DFT results

With PBEsol on rescaled r²SCAN geometries, we obtain for an added helium atom in amorphous MoN (in one cell, at the highest saddle of the easiest endless path, with nearby atoms Mo 1.89, N 1.92, N 2.14, N 2.16, Mo 2.19, Mo 2.30, Mo 2.32 Å away, without zero-point energy) (remark: not checked against measurements; an unconverged hop may be higher; the chain of hops may not join up in DFT; for H in metallic glasses such barriers are mostly above the measured ones; a learned potential made the glass) an activation energy of permeation (per atom, from He gas) of 3.80 eV and an activation energy of diffusion of 3.12 eV.